Calculated properties

DLPNO-CCSD(T)/CBS//B3LYP-D4 plus ωB97M-V/SMD solvation predicts that Si-H bond breaking in SiF3-H (etch species: HF2⁻, solvent: water) (1 M etchant, 3 more waters treated explicitly, associative channel) (remark: this method missed its lab check; the change with temperature is unreliable; rough, as its top isn't a saddle) has a log10 of the Eyring rate per bond in s⁻¹ (80 °C, 1 mol/L of etchant) of 6.9.
scalar-relativistic ωB97M-V gives an isolated Fe⁰–Tc⁰ atom pair (collision: head-on, energy: CM frame, electronic state: lowest found) (remark: not checked against measurements) a distance of closest approach (at 1 eV) of 1.817 Å, a distance of closest approach (at 3 eV) of 1.602 Å, a distance of closest approach (at 10 eV) of 1.399 Å, a distance of closest approach (at 30 eV) of 1.218 Å, a distance of closest approach (at 100 eV) of 0.998 Å and a distance of closest approach (at 300 eV) of 0.797 Å.
transition-state theory on HSE06-D3(BJ)//r2SCAN+rVV10 predicts that the reaction Si (adatom) + Al (top layer) → Si (top layer) + Al (adatom) (an adatom's exchange into the top layer) on adsorbate-free AlAs(110) (lateral cell area of 1.36 nm²) (remark: not checked against measurements; a structure isn't fully relaxed) has a log10 of the rate constant of crossing the barrier in s⁻¹ (400 °C) of 2.5, a log10 of the rate constant of crossing the barrier in s⁻¹ (550 °C) of 4.4 and a log10 of the rate constant of crossing the barrier in s⁻¹ (700 °C) of 5.8.
scalar-relativistic r2SCAN predicts that an isolated Se⁰–Rh⁰ atom pair (lowest-lying electronic state obtained) has a highest occupied orbital energy (1.3 Å apart) of -4.82 eV, a highest occupied orbital energy (1.4 Å apart) of -4.77 eV, a highest occupied orbital energy (1.5 Å apart) of -4.79 eV, a highest occupied orbital energy (1.6 Å apart) of -4.89 eV, a highest occupied orbital energy (1.8 Å apart) of -5.09 eV and a highest occupied orbital energy (2 Å apart) of -5.05 eV.
RPBE//rev-vdW-DF2 predicts that the reaction SiH3SiH2SiH2* → SiH3SiH2* + SiH2* on Si/Ti-terminated C54-TiSi2(131) (axes a < b < c) (remark: not checked against measurements; a bond is so stretched that an adsorbate may be little more than its pieces; an adsorbate has partly split) has a reaction energy (each species adsorbed separately) of -0.75 eV.
PBEsol predicts that a 2-atom Ti cluster on bare β-Mo2N(001) (lowest-energy 2D structure, lying flat) has a shortest Ti-Ti distance within the cluster of 2.80 Å, a shortest distance to a surface N atom of 1.91 Å, a net Bader charge on the cluster of 1.39 e, a net Hirshfeld spin moment on the cluster of 0.0 μB and an adhesion energy against the free cluster frozen in this shape (positive if bound) of 8.38 eV.
RPBE on rescaled rev-vdW-DF2 geometries gives the Sb_Si defect 3.0 Å beneath the Co/Si-terminated (100) surface of CoSi (remark: the same calculation in rev-vdW-DF2 missed its lab check on pure metals) a segregation energy (from the like site 4.4 Å deep, negative if this site is favored) of -0.16 eV.
r2SCAN-D4//ωB97X-D3(BJ) gives the gas-phase dissociative ionization e⁻ + Mo(CO)(CNMe) → Mo(CNMe) + CO⁺ + 2 e⁻ (CNMe: methyl isocyanide) (remark: not checked against measurements; a ground state's spin is unsure) a thermochemical threshold energy at 0 K of 15.56 eV.
r2SCAN predicts that an unsupported 0.56-nm-thick nanosheet with (10-10) faces, made of hexagonal MoP in P-6m2, hexagonal (thickness: 4 atomic layers, faces: nonequivalent, top termination: P, T: 300 K, current direction: [0001], projection: atomic spheres) has a share of the ballistic conductance (layer 1 from the top, P) of 9.6 %, a share of the ballistic conductance (layer 2 from the top, Mo) of 23.5 %, a share of the ballistic conductance (layer 3 from the top, P) of 3.4 % and a share of the ballistic conductance (layer 4 from the top, Mo) of 63.5 %.
rev-vdW-DF2 predicts that the dissociation of adsorbed AlClI3 into adsorbed AlI3 and Cl on the Al/Ni-terminated NiAl(110) surface (remark: this method missed its lab check; an adsorbate has partly split; no saddle was found on the path) has an energy of the proposed path's top above the adsorbed reactant of 0.70 eV.
harmonic transition-state theory on optB88-vdW//rev-vdW-DF2 gives Si2H6* dissociation to 2 SiH3* on the Si termination of NiSi2(111) (remark: the same calculation in rev-vdW-DF2 missed its lab check on barriers; a lower path, on which other bonds change too, may exist) a log10 of the forward rate constant in s⁻¹ (200 °C) of 2.3, a log10 of the forward rate constant in s⁻¹ (300 °C) of 4.0, a log10 of the forward rate constant in s⁻¹ (400 °C) of 5.1, a log10 of the backward rate constant in s⁻¹ (300 °C, per site at unit coverages) of -4.8 and a log10 of the reaction probability per collision from the gas (300 °C) of -7.6.
PBEsol on r2SCAN+rVV10 geometries gives Sr-for-Al substitution at the (11-20) 180° domain wall of wurtzite-structure AlN (armchair polarity-inversion boundary, defect charge -1, one per 107 Å² of interface, migration without kinks or bulging) (remark: not checked against measurements) a barrier for the same area of wall without the defect of 1.873 eV.
HSE06 gives Al on Ga's site with added F near the interface of amorphous SiO2 on amorphous InGaZnO4 (model 2) (2.3 Å into the amorphous InGaZnO4 from interface 1) (remark: one site in one model; includes a wider rearrangement of the stack; its depth differs with its charge; not checked against measurements) a binding energy (positive if bound) relative to interstitial F 7.0 Å into the amorphous InGaZnO4 (Fermi level at the VBM of amorphous InGaZnO4) of 0.78 eV.
LDA predicts that polar orthorhombic (Pca21) ZrO2 with Sc on 6.25% of the cation sites and compensating vacancies on 1.56% of the O sites ((001) film at -3% biaxial strain, one quasi-random Zr30Sc2O63 cell, single domain, axis 1 the long one and 3 along the polarization as counted from fluorite) (remark: not checked against measurements; functionals disagree widely) has a piezoelectric constant d33,f of a clamped film (along its normal) of -1.27 pm/V.
r2SCAN + a Boltzmann size-effect model gives AlB2-type ScB2 in P6/mmm ((0001) top surface, current along [11-20], single crystal with fully diffuse surfaces) (remark: not checked against measurements; its bulk resistivity comes from a calculation that missed its lab check) a thin-film resistivity at 295 K (5 nm thick) of 16.1 μΩ cm, a thin-film resistivity at 295 K (10 nm thick) of 12.3 μΩ cm and a thin-film resistivity at 295 K (20 nm thick) of 10.3 μΩ cm.
CCSD(T)//ωB97X-D3(BJ) predicts that the gas-phase DEA pathway from AsCl2(NCO) to the fragment anion NCO⁻ and its neutral counterpart AsCl2 (remark: not checked against measurements) has a thermochemical threshold energy at 0 K of -0.29 eV.
RPBE-D3//r2SCAN+rVV10 predicts that hydroxylated monoclinic HfO2(-111) with 2.3 terminal OH, 2.3 bridging OH and 2.3 H2O per nm², with CHF3 adsorbed (molecular adsorbate, areal density 0.76 nm⁻²) (remark: not checked against measurements) has an adsorption energy (negative if bound) of -0.33 eV.
r2SCAN predicts that a Ga atom (bonded to 5 O; to 4 O without the defect; 2.66 Å from the defect) at interstitial H (charge +1; as a hydroxyl; nearest metals In at 2.7 Å, Ga at 2.7 Å, In at 2.7 Å, Ga at 2.8 Å and In at 2.9 Å) in amorphous In-Ga oxide (In:Ga = 1:1) (remark: such values missed their lab check; a learned potential made the glass; includes a lasting rearrangement of the glass) has a quadrupole coupling C_Q of ⁷¹Ga of -11.5 MHz and a field-gradient asymmetry η of 0.62.
r2SCAN predicts that a Ga atom (bonded to 4 O; 2.76 Å from the defect) at interstitial H (charge +1; as a hydroxyl; nearest metals Zn at 2.4 Å, In at 2.7 Å, Ga at 2.8 Å, In at 2.8 Å and Zn at 3.0 Å) in amorphous In-Ga-Zn oxide (In:Ga:Zn = 5:1:3) (remark: not checked against measurements; a learned potential made the glass; without the cell's charged background, about 0.2 eV higher per unit of positive charge; with the core hole its sign may differ) has an initial-state Ga 1s binding-energy shift (relative to its element's mean in the defect-free film) of 0.20 eV and an initial-state Ga 1s binding-energy shift (relative to the same atom without the defect) of -0.11 eV.
r2SCAN + defect scattering theory gives a tungsten substitutional in cubic Mo in Im-3m, cubic (remark: spin-orbit coupling would change it) a residual resistivity in the dilute limit of 0.050 μΩ cm per at.%.
PBEsol predicts that wurtzite Al0.75Sc0.25N doped with 8.33% B on the cation sites ((0001) film, +2% biaxial strain, one Al32Sc12B4N48 SQS) (remark: not checked against measurements) has a longitudinal sound speed along c at open circuit of 8.66 km/s.
r2SCAN predicts that an O atom (bonded to 2 Ga and 1 Zn at 1.83 to 1.96 Å) in amorphous InGaZnO4 (cooled at 270 K/ps) (defect-free, quenched sample 3) (remark: such values missed their lab check; a learned potential made the glass) has a quadrupole coupling C_Q of ¹⁷O of 5.04 MHz and a field-gradient asymmetry η of 0.77.
PBEsol (partly with r2SCAN force constants) + T-matrix and Boltzmann transport predicts that lanthanum replacing aluminum in w-AlN (neutral defects, 1 × 10²⁰ cm⁻³, directionally averaged) (remark: the same calculation in r2SCAN missed its lab check; from a small supercell, whose images affect the defect strongly) has a reduction of the lattice thermal conductivity at 300 K of 68 % and an added thermal resistivity at 300 K of 6.9 m K/kW.
CCSD(T)//ωB97X-D3(BJ) predicts that the gas-phase dissociative ionization e⁻ + CrOF → CrF⁺ + O + 2 e⁻ (remark: not checked against measurements; some of this molecule's thresholds have a large triples correction) has a thermochemical threshold energy at 0 K of 13.37 eV.